single gas-phase pair of neutral Zn and La atoms, for the lowest-energy unrestricted determinant found by scalar-relativistic Hartree-Fock (remark: unlike r2SCAN's) → twice the total spin projection (2S_z) at 0.4 Å 3, twice the total spin projection (2S_z) at 0.7 Å 5, twice the total spin projection (2S_z) at 0.9 Å 3, twice the total spin projection (2S_z) at 1.2 Å 3, twice the total spin projection (2S_z) at 1.3 Å 3, twice the total spin projection (2S_z) at 1.4 Å 3
fluorinated wurtzite ZnO(10-10) with 11.9 F/nm², reaction Zn* + 2 F* + TMEDA(g) → Zn vacancy + ZnF2(TMEDA)(g) (TMEDA = tetramethylethylenediamine) at a top Zn atom (originally bonded to 4 F and 1 O), in-plane supercell area: 1.34 nm2 by r²SCAN+rVV10 (remark: not checked against measurements; the surface is metastable, as it has a lower form) → overall reaction energy, normalised to the number of atoms removed 0.82 eV
methylated amorphous SiO2 (a model of SiOCH), with 2.8 Si-CH3 and 1.4 OH per nm², full inhibitor layer of trichloro(propyl)silane (bound by Si(nPr)Cl3 + H* → SiC3H7Cl2* + HCl), 1.45 nm² cell, 0.7 molecules per nm² by r²SCAN+rVV10 (remark: another form might fill its gaps; one patch of a glass that a learned potential made; the slab may have a lower form; this layer may not form) → slab highest occupied molecular orbital (HOMO) energy, E − E_vac -7.74 eV, slab CBM position on the absolute (vacuum) energy scale -1.68 eV
wurtzite GaN with Mg on 16.7% of the cation sites and Hf on 16.7% of the cation sites, stress-free, one quasi-random Ga32Mg8Hf8N48 cell, single domain by DFT-HSE06 (remark: not checked against measurements) → elastic stiffness coefficient c11 (Voigt notation) 290 GPa, elastic stiffness coefficient c12 (Voigt notation) 129 GPa, elastic stiffness coefficient c13 (Voigt notation) 110 GPa, elastic stiffness coefficient c33 (Voigt notation) 251 GPa, elastic stiffness coefficient c44 (Voigt notation) 82 GPa
8-layer MoS2 with AbA BcB CaC AbA BcB CaC AbA BcB stacking, stacking notation starts at the bottom, capitals mark anions by rev-vdW-DF2 with spin-orbit coupling (remark: not checked against measurements) → avg. ESP at layer 8 atoms minus avg. ESP at layer 7 atoms (bottom-up numbering) -71.6 mV
Pt-Cu compound Pt7Cu (space group Fm-3m), at the r2SCAN equilibrium geometry by HSE06 + Boltzmann transport with a constant mean free path (remark: the same calculation in r2SCAN missed its lab check; the mean Hall coefficient's sign depends on the scattering that is assumed) → initial slope dρ_H/dB of the ordinary Hall resistivity at 295 K (negative if electron-like) 0.029 ×10⁻¹⁰ m³/C
gas-phase dissociative ionization e⁻ + GeMe4 → GeMe3⁺ + CH3 + 2 e⁻ by B2GP-PLYP-D3(BJ)//ωB97X-D3(BJ) (remark: not checked against measurements) → thermodynamic energy threshold E_thr at 0 K 9.65 eV
clean (110) surface of tungsten, reaction [C8H20NSi]* + HfCp(NMe2)3 → NMe2* + [C8H20NSi]Hf(C5H5)(NMe2)2* (HfCp(NMe2)3 = (cyclopentadienyl)tris(dimethylamido)hafnium) at a full inhibitor layer of butyl(dimethylamino)dimethylsilane (bound by SiMe2(nBu)(NMe2) → SiC8H20N* + ½ H2; 2.0 per nm²), less one molecule per cell,, supercell area 1.48 nm², p_gas = 10 Pa by transition-state theory on r²SCAN+rVV10 (remark: not checked against measurements; with estimated vibrations) → log10(net TOF / s⁻¹) at 150 °C, without competing reactions -24.4, log10(net TOF / s⁻¹) at 250 °C, without competing reactions -21.1, log10(net TOF / s⁻¹) at 350 °C, without competing reactions -18.8
clean (111) surface of platinum, reaction Ru(tmm)(CO)3 → C7H5O3Ru* + H* (by C-H scission; Ru(tmm)(CO)3 = tricarbonyl(trimethylenemethane)ruthenium), supercell area 1.07 nm², p_gas = 10 Pa by transition-state theory on r²SCAN+rVV10 (remark: this method missed its lab check on sticking probabilities; assumes that the H is carried off; its electronic state is in doubt; the adsorbed molecule has a nearly broken bond; with estimated vibrations) → log10(net TOF / s⁻¹) at 150 °C, without competing reactions 3.0, log10(net TOF / s⁻¹) at 250 °C, without competing reactions 4.1, log10(net TOF / s⁻¹) at 350 °C, without competing reactions 4.1, log10(net TOF / s⁻¹) at 450 °C, without competing reactions 4.1
a-InGaZnO4 at a low density of 5.24 g/cm³, O atom (bonded to 2 In, 1 Ga and 1 Zn; 2.86 Å from the defect) at an O vacancy holding one H (charge +1; as H on metal; the missing O was bonded to 2 In and 2 Zn; nearest metals Zn at 1.7 Å, In at 2.3 Å, Zn at 2.4 Å, In at 2.8 Å and Zn at 4.3 Å) by DFT-r2SCAN (remark: such values missed their lab check; a learned potential made the glass; includes a lasting rearrangement of the glass) → ¹⁷O quadrupolar coupling constant C_Q 2.56 MHz, asymmetry parameter of the nuclear quadrupole interaction 0.84
ZrSi2 (space group Cmcm), interstitial H, most stable site, H next to 2 Si and 2 Zr by DFT-r2SCAN → shortest H-Si interatomic distance 1.65 Å, shortest H-Zr interatomic distance 2.01 Å, distance between the H atom and the closest Si site of the perfect lattice 1.52 Å
hydroxylated monoclinic HfO2(-111), with 2.3 terminal OH and 2.3 bridging OH per nm², reaction O-H* + O-Hf(OH)3* → (O)2Hf(OH)2* + H2O (condensation; following O-H* + HfCl4 → O-HfCl3* + HCl and then O-HfCl3* + H2O → O-HfCl2(OH)* + HCl and then O-HfCl2(OH)* + H2O → O-HfCl(OH)2* + HCl and then O-HfCl(OH)2* + H2O → O-Hf(OH)3* + HCl; the grafted Hf is bonded to two O and one OH of the surface), 1.31 nm² cell by transition-state theory on RPBE//r²SCAN+rVV10 (remark: not checked against measurements; the products lie above the transition state) → common logarithm of the reaction rate constant over the barrier (s⁻¹) at T = 100 °C 3.2, common logarithm of the reaction rate constant over the barrier (s⁻¹) at T = 200 °C 5.2, common logarithm of the reaction rate constant over the barrier (s⁻¹) at T = 300 °C 6.5, common logarithm of the reaction rate constant over the barrier (s⁻¹) at T = 400 °C 7.4